ScYCCl2 (P3m1)
functional: HSE06+D3
theoretical bandgap: 1.62 eV